Computed values

When MgAg6 (R-3m) is calculated with r²SCAN, the imaginary part of the interband dielectric function at 3 eV is 0.68 and the imaginary part of the interband dielectric function at 5 eV is 3.6.
We ran r²SCAN+rVV10 on BaMgAgSb2 (I-4m2) and found that its average volume per atom is 28.4 Å³/atom.
We ran r²SCAN+rVV10 on Ba$_{4}$InO (Cmcm, orthorhombic) and found that its n(Ba 5p) per atom summed over filled states is 5.9, its Ba 5p-band center vs. E$_{F}$ (occupied states) is -14.35 eV, its n(In 5s) per atom summed over filled states is 1.6, its In 5s-band center vs. E$_{F}$ (occupied states) is -4.73 eV, its n(In 5p) per atom summed over filled states is 3.5 and its In 5p-band center vs. E$_{F}$ (occupied states) is -0.70 eV.
When Sr2Ni5Ga4 (Fmmm) is calculated with r²SCAN, the ⟨V$_{Bader}$⟩(Sr) is 18.2 Å3, the ⟨V$_{Bader}$⟩(Ni) is 16.7 Å3 and the ⟨V$_{Bader}$⟩(Ga) is 17.0 Å3.